Formula & Space group & Method & Result \\
\hline
LaRu2SiAs & I4mm, no. 107 & r²SCAN & unscreened free-electron (Drude) plasma energy 3.98 eV; lowest principal unscreened plasma frequency 3.21 eV; lowest plasmon frequency 15.64 eV; percentage of solar radiation absorbed by an opaque slab 52 %; T_lum (film thickness 10 nm) 28 %; hyperbolic bandwidth 0.00 eV \\
NdRu4B4 & I41/acd & r²SCAN & unscreened free-electron (Drude) plasma energy 2.31 eV; lowest principal unscreened plasma frequency 1.64 eV; lowest plasmon frequency 19.74 eV; percentage of solar radiation absorbed by an opaque slab 44 %; T_lum (film thickness 10 nm) 17 %; hyperbolic bandwidth 0.00 eV \\
LaZn2Sn2 & I4/mmm, no. 139 & r²SCAN & unscreened free-electron (Drude) plasma energy 5.50 eV; lowest principal unscreened plasma frequency 1.77 eV; lowest plasmon frequency 12.59 eV; localised surface plasmon Q factor (−ε1/ε2) for 633 nm light 0.30; percentage of solar radiation absorbed by an opaque slab 33 %; T_lum (film thickness 10 nm) 19 % \\
CaRuZn3 & Cmcm & r²SCAN & unscreened free-electron (Drude) plasma energy 3.83 eV; lowest principal unscreened plasma frequency 3.69 eV; lowest plasmon frequency 12.77 eV; localised surface plasmon Q factor (−ε1/ε2) for 633 nm light 0.24; percentage of solar radiation absorbed by an opaque slab 38 %; T_lum (film thickness 10 nm) 23 % \\
Au3Bi & Pmmn & r²SCAN & unscreened free-electron (Drude) plasma energy 5.58 eV; lowest principal unscreened plasma frequency 5.14 eV; lowest plasmon frequency 10.98 eV; localised surface plasmon Q factor (−ε1/ε2) for 633 nm light 0.33; percentage of solar radiation absorbed by an opaque slab 33 %; T_lum (film thickness 10 nm) 20 % \\
AgZn4Al2 & R-3m, no. 166 & r²SCAN & unscreened free-electron (Drude) plasma energy 8.59 eV; lowest principal unscreened plasma frequency 8.21 eV; lowest plasmon frequency 12.23 eV; localised surface plasmon Q factor (−ε1/ε2) for 633 nm light 2.1; percentage of solar radiation absorbed by an opaque slab 12 %; T_lum (film thickness 10 nm) 12 % \\
Ba2IrPt3Sb4 & P-4m2, no. 115 & r²SCAN & unscreened free-electron (Drude) plasma energy 4.10 eV; lowest principal unscreened plasma frequency 1.86 eV; lowest plasmon frequency 12.52 eV; localised surface plasmon Q factor (−ε1/ε2) for 633 nm light 0.20; percentage of solar radiation absorbed by an opaque slab 46 %; T_lum (film thickness 10 nm) 38 % \\
CoAs & P63/mmc & r²SCAN & unscreened free-electron (Drude) plasma energy 4.50 eV; lowest plasmon frequency 8.23 eV; localised surface plasmon Q factor (−ε1/ε2) for 633 nm light 0.29; percentage of solar radiation absorbed by an opaque slab 42 %; T_lum (film thickness 10 nm) 35 %; avg. Im ε_inter for λ from 800 to 2500 nm 39 \\
AgAl4 & I4/mmm, no. 139 & r²SCAN & unscreened free-electron (Drude) plasma energy 9.20 eV; lowest principal unscreened plasma frequency 7.28 eV; lowest plasmon frequency 15.35 eV; localised surface plasmon Q factor (−ε1/ε2) for 633 nm light 0.97; percentage of solar radiation absorbed by an opaque slab 15 %; T_lum (film thickness 10 nm) 9 % \\
Sr3YB24 & Pmmm, no. 47 & r²SCAN & unscreened free-electron (Drude) plasma energy 2.92 eV; lowest principal unscreened plasma frequency 1.58 eV; lowest plasmon frequency 1.16 eV; interband transition threshold 2.29 eV; above-plasmon transparency window width 1.13 eV; percentage of solar radiation absorbed by an opaque slab 69 % \\
PtGeSi & P2_1/c, no. 14 & r²SCAN & unscreened free-electron (Drude) plasma energy 5.02 eV; lowest principal unscreened plasma frequency 3.86 eV; lowest plasmon frequency 18.11 eV; localised surface plasmon Q factor (−ε1/ε2) for 633 nm light 0.10; percentage of solar radiation absorbed by an opaque slab 41 %; T_lum (film thickness 10 nm) 36 % \\
Sc2RuAu & P4/mmm, no. 123 & r²SCAN & unscreened free-electron (Drude) plasma energy 5.55 eV; lowest principal unscreened plasma frequency 4.70 eV; lowest plasmon frequency 11.80 eV; localised surface plasmon Q factor (−ε1/ε2) for 633 nm light 0.11; percentage of solar radiation absorbed by an opaque slab 41 %; T_lum (film thickness 10 nm) 34 % \\